When a Si dopant on an Al site in AlYPAs (space group Pmm2, no. 25) (with 25% silicon) is calculated with GGA-PBEsol, the calculated E$_{LUMO}$ − E$_{HOMO}$ is 0.000 eV.
We ran HSE06 hybrid DFT on the neutral vacancy (site 1 of 2) in 4H-germanium (32-atom host supercell) (remark: doubtful: the moment doesn't fit the electron count, so bands are partly filled on this k-mesh) and found that its calculated E$_{LUMO}$ − E$_{HOMO}$ is 0.000 eV, its net spin magnetization integrated over the cell is 1 μB and its largest local spin magnetic moment μ$_{spin}$ is 0.151 μB.
We ran HSE06 hybrid DFT on a neutral O monovacancy (site 2 of 2) in Ti$_{3}$Sr$_{2}$BaO$_{9}$ (space group P-3m1, no. 164) (30-atom host supercell) and found that its calculated E$_{LUMO}$ − E$_{HOMO}$ is 0.000 eV, its net spin magnetization integrated over the cell is 1.999 μB and its largest local spin magnetic moment μ$_{spin}$ is 0.249 μB.
When a neutral O monovacancy in cubic antiperovskite PbSr$_{3}$O (40-atom host supercell) is calculated with optB86b-vdW, the calculated E$_{LUMO}$ − E$_{HOMO}$ is 0.000 eV.
We ran GGA-PBE on As substituting for Si (site 1 of 2) in Ge3Si (space group P3m1) (1 in 8) and found that its calculated E$_{LUMO}$ − E$_{HOMO}$ is 0.000 eV.
We ran GGA-PBEsol on an As dopant on a Ge site (next to 3 Ge and 1 Si) in Ge$_{2}$Si (space group P3m1, no. 156) (2.78% arsenic-substituted, +4.5% equibiaxial strain in (0001) ∥ cubic {111}) and found that its calculated E$_{LUMO}$ − E$_{HOMO}$ is 0.000 eV.
When a Ti dopant on an Al site (site 1 of 2) in ordered In$_{0.5}$Ga$_{0.5}$AlSe$_{3}$ (space group P1, no. 1) (with 16.7% titanium) is calculated with mBJ, the calculated E$_{LUMO}$ − E$_{HOMO}$ is 1.072 eV.
We ran HSE06 hybrid DFT on a neutral Mn monovacancy in MnK$_{6}$O$_{4}$ (space group P6$_{3}$mc, no. 186) (44-atom host supercell) and found that its calculated E$_{LUMO}$ − E$_{HOMO}$ is 1.336 eV, its net spin magnetization integrated over the cell is 13 μB and its largest local spin magnetic moment μ$_{spin}$ is 3.868 μB.
We ran GGA-PBEsol on neutral Hg on the Sb site in HgKSb (space group P6$_{3}$/mmc, no. 194) (24-atom host supercell) and found that its calculated E$_{LUMO}$ − E$_{HOMO}$ is 0.000 eV.
We ran TPSS on an Au dopant on a Hg site (site 4 of 4) in ordered Hg$_{0.8}$Zn$_{0.2}$Se (space group R3m, no. 160) (with 25% gold) and found that its calculated E$_{LUMO}$ − E$_{HOMO}$ is 0.000 eV.
We ran HSE06 hybrid DFT on a C dopant on a N site (next to 1 Al and 5 Ga) in ordered Ga$_{0.75}$Al$_{0.25}$N (space group Cmmm, no. 65) (with 25% carbon) (remark: doubtful: the step to a band edge, which was taken from another method's bands, may not hold here) and found that its calculated E$_{LUMO}$ − E$_{HOMO}$ is 0.000 eV.
We ran DFT-LDA on an atomically thin sheet of titanium trisulfide and found that its calculated E$_{LUMO}$ − E$_{HOMO}$ is 0.152 eV.
When a neutral Ge monovacancy in ordered Ge$_{0.25}$Si$_{0.75}$ (space group Pmn2$_{1}$, no. 31) (32-atom host supercell) is calculated with DFT-LDA, the calculated E$_{LUMO}$ − E$_{HOMO}$ is 0.000 eV.
We ran WC on a neutral Ge interstitial in α-germanium telluride (space group R3m, no. 160) ((0001)-oriented, in-plane biaxial strain of -1.6%, supercell size 32 atoms) and found that its calculated E$_{LUMO}$ − E$_{HOMO}$ is 0.000 eV.
When a Pb dopant on a Ga site (next to 2 P and 2 Sb) in Ga$_{3}$PAsSb (space group Imm2, no. 44) (with 16.7% lead) is calculated with MS2, the calculated E$_{LUMO}$ − E$_{HOMO}$ is 0.000 eV.
We ran GGA-PBE on a neutral Zr interstitial in Hf2ZrSe6 (space group R-3) (36-atom cell) and found that its calculated E$_{LUMO}$ − E$_{HOMO}$ is 0.000 eV.